{"compound": "ordered Mg0.5Zn0.5S0.75Se0.25", "space_group": "Pm", "system": "+1.6% uniaxial strain along [010]", "method": "PBEsol+D3(BJ)", "calculated minimum direct band gap [eV]": 2.360}
{"compound": "Pb2Si3Ge5", "space_group": "R3m", "method": "LDA", "E_f [eV atom⁻¹]": 0.2}
{"compound": "MgB2GeO6", "space_group": "R-3", "system": "+1.5% biaxial strain in the (11-20) plane", "method": "HSE06", "calculated bandgap [eV]": 6.5}
{"compound": "Y3Rh2Ag", "space_group": "P4/mmm", "system": "-0.75% biaxial strain in the (001) plane", "method": "r2SCAN", "average volume per atom [Å^3/atom]": 21}
{"compound": "ZnAl2Se4 (zinc aluminum selenide)", "space_group": "I-42m", "system": "-2% biaxial strain in the (110) plane", "method": "PET-MAD-S 1.6+D3(BJ) (machine-learned potential)", "remark": "without LO-TO splitting", "ω_max(Γ) [cm^-1]": 424}
{"compound": "grumiplucite (HgBi2S4)", "space_group": "C2/m", "method": "TPSS", "remark": "doubtful: it includes the strain energy of another functional's geometry", "E_f [eV atom⁻¹]": -0.3}
{"compound": "GaAl2Sb3", "space_group": "P3m1", "system": "at 8 GPa", "method": "evGW0@r2SCAN", "calculated minimum direct band gap [eV]": 1.937}
{"compound": "LaAlTa2O8", "space_group": "Imm2", "method": "PBEsol", "me* [m₀]": 1.25}
{"compound": "ordered Ga1.5Al0.5NP", "space_group": "Cm", "system": "+1.5% uniaxial strain along [010]", "method": "r2SCAN", "average volume per atom [Å^3/atom]": 15}
{"compound": "Pb2FeWO6", "space_group": "Fm-3m", "method": "LDA", "calculated bandgap [eV]": 0.0}
{"compound": "IrNiCuAl3", "space_group": "P4mm", "method": "HSE06", "elastic tensor component C33 [GPa]": 244.1, "elastic tensor component C44 [GPa]": 125.9, "polycrystalline Poisson's ratio ν (Hill average)": 0.258, "polycrystalline longitudinal sound velocity [km s⁻¹]": 6.016, "polycrystalline transverse sound velocity [km s⁻¹]": 3.433, "Debye temperature from elastic constants [K]": 486.4}
{"compound": "HfZrNbN3", "space_group": "P-6m2", "method": "vdW-DF3-opt1", "calculated bandgap [eV]": 0.0}
{"compound": "In5GaSe3S3", "space_group": "P3m1", "system": "+2.25% biaxial strain in the (0001) plane, other dimensions held", "method": "PET-OMAD-S+D3(BJ) (machine-learned potential)", "E_strain [meV atom⁻¹]": 7.984, "average in-plane stress (tensile positive) [GPa]": 2.159}
{"compound": "TaPtGa", "space_group": "P63/mmc", "method": "MS0", "E_f [eV atom⁻¹]": -0.6}
{"compound": "HfPd2Si2", "space_group": "I4/mmm", "method": "PBEsol", "mass density [g/cm³]": 9.662, "mean distance to the closest neighbouring atom [angstrom]": 2.456, "a [angstrom]": 3.887, "unit-cell edge length c [angstrom]": 10.18, "mean Hf-site bond distance (CN = 16) [angstrom]": 3.086}
{"compound": "YRhTe", "space_group": "F-43m", "method": "LDA", "K0 [GPa]": 118}
{"compound": "RuPt4", "space_group": "I4/m", "method": "MACE-MPA-0 (machine-learned potential)", "polycrystalline shear modulus in the Voigt-Reuss-Hill approximation [GPa]": 97.48, "Hill-averaged Young's modulus [GPa]": 261.6, "elastic tensor component C11 [GPa]": 383.1, "elastic tensor component C12 [GPa]": 206.6, "elastic tensor component C13 [GPa]": 232.2, "elastic tensor component C33 [GPa]": 375.4}
{"compound": "CaCuAl", "space_group": "P-62m", "method": "PBEsol", "room-temperature resistivity [uOhm cm]": 15}
{"compound": "HfZrMoRh", "space_group": "P4mm", "method": "r2SCAN", "ρλ perpendicular to the c-axis [10⁻¹⁶ Ω m²]": 10.70, "ρ0 × λ (∥ c) [10⁻¹⁶ Ω m²]": 13.82}
{"compound": "Cs2Ga2Bi2O", "space_group": "C2/m", "method": "r2SCAN", "hole effective mass (harmonic mean over directions) [m₀]": 0.858}
{"compound": "Mg3Hg3S4Se2", "space_group": "P3m1", "method": "PET-OMAD-S+D3(BJ) (machine-learned potential)", "polycrystalline shear modulus in the Voigt-Reuss-Hill approximation [GPa]": 13.00, "Hill-averaged Young's modulus [GPa]": 36.27, "elastic tensor component C11 [GPa]": 76.39, "elastic tensor component C12 [GPa]": 53.47, "elastic tensor component C13 [GPa]": 44.26, "elastic tensor component C33 [GPa]": 80.67}
{"compound": "Li2HfCl6", "space_group": "R-3", "method": "r2SCAN+rVV10", "E_f [eV atom⁻¹]": -2.2}
{"compound": "In3B3As2Sb4", "space_group": "P3m1", "method": "r2SCAN", "mass density [g/cm³]": 5.965, "mean distance to the closest neighbouring atom [angstrom]": 2.495, "a [angstrom]": 3.568, "unit-cell edge length c [angstrom]": 25.59, "mean B-site bond distance (CN = 4) [angstrom]": 2.200}
{"compound": "Cd3Hg3Se5Te", "space_group": "P3m1", "system": "-1% biaxial strain in the (10-10) plane", "method": "HISS", "average volume per atom [Å^3/atom]": 29}
{"compound": "Cd3SbBr2Cl", "space_group": "Pm", "method": "TASK", "hole effective mass (harmonic mean over directions) [m₀]": 0.309}
{"compound": "Sr2RuGa", "space_group": "R3m", "method": "r2SCAN", "a [angstrom]": 4.284, "unit-cell edge length c [angstrom]": 24.92, "mass density [g/cm³]": 4.353, "mean distance to the closest neighbouring atom [angstrom]": 2.858}
{"compound": "Hf3TiIn", "space_group": "Imm2", "system": "+1% uniaxial strain along [100]", "method": "r2SCAN", "a [angstrom]": 3.290, "b [angstrom]": 4.081, "unit-cell edge length c [angstrom]": 15.75, "mass density [g/cm³]": 10.96, "mean distance to the closest neighbouring atom [angstrom]": 2.997, "shortest In nearest-neighbour distance [angstrom]": 3.072}
{"compound": "CaSn3Te4", "space_group": "Pm-3m", "method": "PBEsol", "average volume per atom [Å^3/atom]": 31}
{"compound": "BeCd4S5", "space_group": "I-4m2", "method": "PBEsol", "elastic tensor component C13 [GPa]": 59.20, "elastic tensor component C33 [GPa]": 93.41, "elastic tensor component C44 [GPa]": 28.43, "polycrystalline Poisson's ratio ν (Hill average)": 0.354, "polycrystalline longitudinal sound velocity [km s⁻¹]": 4.537, "polycrystalline transverse sound velocity [km s⁻¹]": 2.155}
{"compound": "La2NiRhGe6", "space_group": "Amm2", "method": "PBEsol", "polycrystalline longitudinal sound velocity [km s⁻¹]": 4.727, "polycrystalline transverse sound velocity [km s⁻¹]": 2.547, "Debye temperature from elastic constants [K]": 318.1}
{"compound": "SiP (silicon phosphide)", "space_group": "P63/mmc", "method": "LDA", "mean density of states in a window of roughly ±0.2 eV centred on EF [states/eV per atom]": 0.217, "mean Fermi speed [10⁵ m/s]": 10.05}
{"compound": "ordered Fr3SeI0.5Br0.5", "space_group": "P-6m2", "system": "+1% biaxial strain in the (0001) plane", "method": "PBEsol", "average volume per atom [Å^3/atom]": 57}